When a neutral Ni vacancy defect (10-fold site) in Ni3Si4 (P-1) (cell size N_atoms = 35) is calculated with DFT (LDA), the density of states within about 0.4 eV of the Fermi level is 0.338 states/eV per atom.
When substitutional Co on the Si site in Si2Ta (P3212) (site fraction 1/18) is calculated with DFT-HSE06, the density of states within about 0.4 eV of the Fermi level is 0.225 states/eV per atom, the spin polarisation near the Fermi level is -2.46 %, the net spin moment of the cell is 1.907 μB and the largest spin moment on one atom is 1.872 μB.
We ran DFT-PBEsol on Heusler Au2InZr (Fm-3m) and found that its density of states within about 0.4 eV of the Fermi level is 0.365 states/eV per atom.
When a neutral C interstitial defect in AgPd9Sn2 (P4/mmm) (cell size N_atoms = 24) is calculated with DFT-r2SCAN, the density of states within about 0.4 eV of the Fermi level is 0.483 states/eV per atom.
We ran DFT-HSE06 on Ag3Bi4InSr2 (C222) and found that its density of states within about 0.4 eV of the Fermi level is 0.228 states/eV per atom.
When Te substituting for Se (next to 4 Sr and 2 Y) in Sr4YSe5 (I4/m) (1 in 15) is calculated with rev-vdW-DF2, the density of states within about 0.4 eV of the Fermi level is 0.277 states/eV per atom.
When a neutral Rh vacancy defect in Mo2NiRh (Pmmm) (cell size N_atoms = 32) is calculated with DFT-HSE06, the density of states within about 0.4 eV of the Fermi level is 0.576 states/eV per atom.
We ran HLE17 on Pb6SrY (Fm-3m) and found that its density of states within about 0.4 eV of the Fermi level is 0.488 states/eV per atom.
We ran BEEF-vdW on NiSn4 (Ccce) and found that its density of states within about 0.4 eV of the Fermi level is 0.452 states/eV per atom.
When Co4HfNi4Zn4Zr3 (P-43m) is calculated with MS-B86bl, the density of states within about 0.4 eV of the Fermi level is 0.710 states/eV per atom.
We ran DFT-HSE06 on a neutral Ti vacancy defect (next to 1 C and 5 N) in C3N3Ti5V (Pm) (cell size N_atoms = 24) and found that its density of states within about 0.4 eV of the Fermi level is 0.197 states/eV per atom.
When Co2FeNi2Pt5 (P4/mmm) is calculated with DFT-PBEsol, the density of states within about 0.4 eV of the Fermi level is 1.205 states/eV per atom, the spin polarisation near the Fermi level is -41.68 % and the largest spin moment on one atom is 2.890 μB.
We ran DFT-HSE06 on Pb substituting for In in Y4InSnC2 (P-6m2) (1 in 4) and found that its density of states within about 0.4 eV of the Fermi level is 0.268 states/eV per atom.
We ran r2SCAN+SOC on Hf2Ni12P7 (P-6) and found that its density of states within about 0.4 eV of the Fermi level is 0.445 states/eV per atom.
When a neutral Ni-on-Cu antisite (next to 4 Ag, 4 Cu and 4 Sn) in Ag2Cu3NiSn2 (Pmm2) (32-atom cell) is calculated with DFT-PBEsol, the density of states within about 0.4 eV of the Fermi level is 0.379 states/eV per atom.
When a neutral Hf-on-Zr antisite defect (site 4 of 5) in HfN7NbZr5 (R3m) (cell size N_atoms = 42) is calculated with DFT-HSE06, the density of states within about 0.4 eV of the Fermi level is 0.284 states/eV per atom.
When Mn5Os (P1) is calculated with DFT-PBEsol, the density of states within about 0.4 eV of the Fermi level is 1.275 states/eV per atom.
We ran DFT (LDA) on Al3GeSc2Si (Cm) and found that its density of states within about 0.4 eV of the Fermi level is 0.297 states/eV per atom.
We ran r2SCAN+D4 on Si substituting for Al (3-fold site) in Ga2AlN2As (P3m1) (1 in 6) and found that its density of states within about 0.4 eV of the Fermi level is 0.153 states/eV per atom.
We ran DFT-r2SCAN on a neutral Rh vacancy in SrMgRh4 (F-43m) (24-atom cell) and found that its density of states within about 0.4 eV of the Fermi level is 0.917 states/eV per atom.
When BaCuZnAl (R3m) is calculated with DFT-PBEsol, the density of states within about 0.4 eV of the Fermi level is 0.561 states/eV per atom.
When TaNb3Au2 (Imma) is calculated with DFT-PBEsol, the density of states within about 0.4 eV of the Fermi level is 0.761 states/eV per atom and the energy of mixing from Nb2Au and Ta2Au in the P4/nmm structure is -0.897 meV/atom.
We ran r2SCAN+rVV10 on SeSi2TeZr2 (P4mm) and found that its density of states within about 0.4 eV of the Fermi level is 0.157 states/eV per atom.
We ran DFT-r2SCAN on Co2Fe9Mo3 (Amm2) (remark: doubtful) and found that its density of states within about 0.4 eV of the Fermi level is 0.615 states/eV per atom, its spin polarisation near the Fermi level is 5.16 %, its largest spin moment on one atom is 3.074 μB and its energy of mixing from Fe6Co and Mo6Co in the I4/mmm structure is 121.0 meV/atom.
We ran r2SCAN+rVV10 on Cr substituting for Pt (site 1 of 3) in Pt3Al (P4/mbm) (1 in 24) and found that its density of states within about 0.4 eV of the Fermi level is 0.494 states/eV per atom, its spin polarisation near the Fermi level is 8.58 %, its net spin moment of the cell is 3.212 μB and its largest spin moment on one atom is 3.317 μB.
We ran DFT (LDA) on substitutional Ti on the Sb site in famatinite Cu3S4Sb (site fraction 1/4) and found that its density of states within about 0.4 eV of the Fermi level is 0.405 states/eV per atom.
We ran optB88-vdW on a neutral Au vacancy (next to 4 Au and 8 Pd) in Pd4Au3Al (I4/mmm) (32-atom cell) and found that its density of states within about 0.4 eV of the Fermi level is 0.409 states/eV per atom.
When substitutional Ga on the Ni site (next to 3 Co, 3 Cu and 6 Ni) in CoCu2Ni (P3m1) (doped with 12.5% gallium) is calculated with DFT-PBEsol, the density of states within about 0.4 eV of the Fermi level is 0.747 states/eV per atom, the spin polarisation near the Fermi level is -23.62 %, the net spin moment of the cell is 13.07 μB and the largest spin moment on one atom is 1.652 μB.
We ran DFT-PBEsol on Ag2CuS4Si (I-4) and found that its density of states within about 0.4 eV of the Fermi level is 0.540 states/eV per atom.
When substitutional Al on the Sn site (4-fold site) in BaIr2Sn2 (Cmme) (site fraction 1/12) is calculated with r2SCAN-L, the density of states within about 0.4 eV of the Fermi level is 0.561 states/eV per atom.
We ran BEEF-vdW on substitutional Mo on the Nb site in CCrNNb (R3m) (site fraction 1/7) and found that its density of states within about 0.4 eV of the Fermi level is 0.356 states/eV per atom, its spin polarisation near the Fermi level is -3.94 %, its net spin moment of the cell is 13.12 μB and its largest spin moment on one atom is 2.235 μB.
We ran GFN1-xTB (tight binding) on MoS8W2Zr (Cm) (remark: doubtful: it relaxed to a cell whose proportions differ from the given one's by over 8%) and found that its density of states within about 0.4 eV of the Fermi level is 0.350 states/eV per atom.